Simulation summary

When the substitutional-interstitial Al-H pair (Al on the Rh site) in Rh (space group Fm-3m, cubic) (108-site supercell, pair separation 3.30 Å, 3 common host neighbors, H coordinated by 6 Rh) is calculated with r2SCAN meta-GGA (remark: not checked against measurements), the pair binding energy (positive when binding is favorable) is 0.051 eV. We ran PBEsol on rescaled r²SCAN geometries on the substitutional-interstitial Mn-N pair (Mn on the Mo site) in Mo (space group Im-3m, cubic) (108-site supercell, pair separation 1.85 Å, 4 common host neighbors, N coordinated by 5 Mo) (remark: not checked against measurements; the functionals find different magnetic states; the interaction reaches far, so further shells and periodic images may matter) and found that its pair binding energy (positive when binding is favorable) is 0.978 eV. When the substitutional-interstitial Cu-H pair (Cu on the Ru site) in Ru (space group P63/mmc, hexagonal) (96-site supercell, pair separation 3.28 Å, 3 common host neighbors, H coordinated by 6 Ru) is calculated with r2SCAN meta-GGA (remark: not checked against measurements), the pair binding energy (positive when binding is favorable) is 0.043 eV.